First-principles data

monoclinic K₂B₂S₇ (C2/c, #15) by HSE => calculated direct band gap 3.84 eV, calculated band gap in the presence of spin-orbit coupling 3.73 eV
Cu2BeSiTe4 (I-42m) by HSE => calculated direct band gap 1.07 eV, calculated band gap in the presence of spin-orbit coupling 0.60 eV, calculated lowest direct bandgap including spin-orbit interaction 0.83 eV
rhombohedral Ra₄YbMn₃O₁₂ (R3̄m, #166) by HSE => calculated direct band gap 0.35 eV
monoclinic C₆H₁₄Mn₂N₂O₁₀P₂ (P2₁/c, #14) by r²SCAN+rVV10 => calculated direct band gap 2.07 eV
Cs2ThW3O12 (R-3m) by HSE => calculated direct band gap 3.50 eV, calculated band gap in the presence of spin-orbit coupling 3.17 eV, calculated lowest direct bandgap including spin-orbit interaction 3.17 eV
tetragonal DyBi₂O₄I (P4/mmm, #123) by HSE (remark: 4f levels left out) => calculated direct band gap 2.67 eV
tetragonal RbLaSe₄ (P4/nbm, #125) by HSE => calculated direct band gap 2.25 eV, calculated band gap in the presence of spin-orbit coupling 1.58 eV
monoclinic K₂Mo₃O₁₀ (potassium trimolybdate) (C2/c, #15) by HSE => calculated direct band gap 4.85 eV, calculated band gap in the presence of spin-orbit coupling 4.84 eV